Formula  Theory  Minimum Rh–Rh separation [Å]
Σ15 (5-12)[11-2] symmetric tilt grain boundary in fcc Rh  DFT-r2SCAN  2.33